Computed values

According to Boltzmann equation in PET-MAD, on a structure that the potential relaxed and DFT didn't, RuTe2 in Pa-3 (temperature: 300) has an average lattice thermal conductivity at room temperature from the Boltzmann transport equation with a machine-learned potential of 13.70 W/m·K, a maximum directional lattice thermal conductivity κ_lat at room temperature (BTE with MLIP force constants) of 13.70 W/m·K, a lowest directional lattice thermal conductivity at room temperature from the Boltzmann transport equation with a machine-learning interatomic potential of 13.7 W/m·K, a κph anisotropy ratio (max/min, 300 K, MLFF + BTE) of 1.00, a mean phonon thermal conductivity κph at room temperature for isotopically pure material (Boltzmann transport, machine-learned force field) of 15.09 W/m·K and an average phonon linewidth as a percentage of frequency at room temperature from a BTE calculation with a machine learning potential (MLP) of 0.3 %.

According to Boltzmann equation in PET-MAD, on a structure that the potential relaxed and DFT didn't, CdMgC2O6 in P-1 (temperature: 300) has an average lattice thermal conductivity at room temperature from the Boltzmann transport equation with a machine-learned potential of 3.05 W/m·K, a maximum directional lattice thermal conductivity κ_lat at room temperature (BTE with MLIP force constants) of 3.33 W/m·K, a lowest directional lattice thermal conductivity at room temperature from the Boltzmann transport equation with a machine-learning interatomic potential of 2.73 W/m·K, a κph anisotropy ratio (max/min, 300 K, MLFF + BTE) of 1.22, a mean phonon thermal conductivity κph at room temperature for isotopically pure material (Boltzmann transport, machine-learned force field) of 3.08 W/m·K and an average phonon linewidth as a percentage of frequency at room temperature from a BTE calculation with a machine learning potential (MLP) of 2.1 %.

According to Boltzmann equation in PET-MAD (on a structure that the potential relaxed and DFT didn't), ZrPt2O6 in P-31m (temperature: 300, grain: 20) has an average lattice thermal conductivity at room temperature from the Boltzmann transport equation with a machine-learned potential of 24.10 W/m·K, a maximum directional lattice thermal conductivity κ_lat at room temperature (BTE with MLIP force constants) of 27.60 W/m·K, a lowest directional lattice thermal conductivity at room temperature from the Boltzmann transport equation with a machine-learning interatomic potential of 17.2 W/m·K, a κph anisotropy ratio (max/min, 300 K, MLFF + BTE) of 1.60, a mean phonon thermal conductivity κph at room temperature for isotopically pure material (Boltzmann transport, machine-learned force field) of 24.50 W/m·K and an average phonon linewidth as a percentage of frequency at room temperature from a BTE calculation with a machine learning potential (MLP) of 0.6 %.

According to Boltzmann equation in PET-MAD, on a structure that the potential relaxed and DFT didn't, ZnBa2P2 in Ibam (temperature: 300) has an average lattice thermal conductivity at room temperature from the Boltzmann transport equation with a machine-learned potential of 1.89 W/m·K, a maximum directional lattice thermal conductivity κ_lat at room temperature (BTE with MLIP force constants) of 2.39 W/m·K, a lowest directional lattice thermal conductivity at room temperature from the Boltzmann transport equation with a machine-learning interatomic potential of 1.36 W/m·K, a κph anisotropy ratio (max/min, 300 K, MLFF + BTE) of 1.75, a mean phonon thermal conductivity κph at room temperature for isotopically pure material (Boltzmann transport, machine-learned force field) of 1.90 W/m·K and an average phonon linewidth as a percentage of frequency at room temperature from a BTE calculation with a machine learning potential (MLP) of 2.8 %.

According to Boltzmann equation in PET-MAD, on a structure that the potential relaxed and DFT didn't, Bi2MgHfO6 in R3 (temperature: 300) has an average lattice thermal conductivity at room temperature from the Boltzmann transport equation with a machine-learned potential of 2.41 W/m·K, a maximum directional lattice thermal conductivity κ_lat at room temperature (BTE with MLIP force constants) of 2.57 W/m·K, a lowest directional lattice thermal conductivity at room temperature from the Boltzmann transport equation with a machine-learning interatomic potential of 2.10 W/m·K, a κph anisotropy ratio (max/min, 300 K, MLFF + BTE) of 1.22, a mean phonon thermal conductivity κph at room temperature for isotopically pure material (Boltzmann transport, machine-learned force field) of 2.41 W/m·K and an average phonon linewidth as a percentage of frequency at room temperature from a BTE calculation with a machine learning potential (MLP) of 5.3 %.

According to Boltzmann equation in PET-MAD, on a structure that the potential relaxed and DFT didn't, In7GeIrO8 in I4mm (temperature: 300) has an average lattice thermal conductivity at room temperature from the Boltzmann transport equation with a machine-learned potential of 5.68 W/m·K, a maximum directional lattice thermal conductivity κ_lat at room temperature (BTE with MLIP force constants) of 6.29 W/m·K, a lowest directional lattice thermal conductivity at room temperature from the Boltzmann transport equation with a machine-learning interatomic potential of 5.37 W/m·K, a κph anisotropy ratio (max/min, 300 K, MLFF + BTE) of 1.17, a mean phonon thermal conductivity κph at room temperature for isotopically pure material (Boltzmann transport, machine-learned force field) of 5.68 W/m·K and an average phonon linewidth as a percentage of frequency at room temperature from a BTE calculation with a machine learning potential (MLP) of 2.9 %.

According to Boltzmann equation in PET-OMat, on a structure that the potential relaxed and DFT didn't, Ce2N2Te in P-3m1 (temperature: 300) has an average lattice thermal conductivity at room temperature from the Boltzmann transport equation with a machine-learned potential of 8.24 W/m·K, a maximum directional lattice thermal conductivity κ_lat at room temperature (BTE with MLIP force constants) of 9.32 W/m·K, a lowest directional lattice thermal conductivity at room temperature from the Boltzmann transport equation with a machine-learning interatomic potential of 6.10 W/m·K, a κph anisotropy ratio (max/min, 300 K, MLFF + BTE) of 1.53, a mean phonon thermal conductivity κph at room temperature for isotopically pure material (Boltzmann transport, machine-learned force field) of 8.59 W/m·K and an average phonon linewidth as a percentage of frequency at room temperature from a BTE calculation with a machine learning potential (MLP) of 1.7 %.

According to Boltzmann equation in PET-MAD, on a structure that the potential relaxed and DFT didn't, TiCu2Cs2Se4 in P42/mcm (temperature: 300) has an average lattice thermal conductivity at room temperature from the Boltzmann transport equation with a machine-learned potential of 1.17 W/m·K, a maximum directional lattice thermal conductivity κ_lat at room temperature (BTE with MLIP force constants) of 1.33 W/m·K, a lowest directional lattice thermal conductivity at room temperature from the Boltzmann transport equation with a machine-learning interatomic potential of 0.85 W/m·K, a κph anisotropy ratio (max/min, 300 K, MLFF + BTE) of 1.56, a mean phonon thermal conductivity κph at room temperature for isotopically pure material (Boltzmann transport, machine-learned force field) of 1.19 W/m·K and an average phonon linewidth as a percentage of frequency at room temperature from a BTE calculation with a machine learning potential (MLP) of 2.5 %.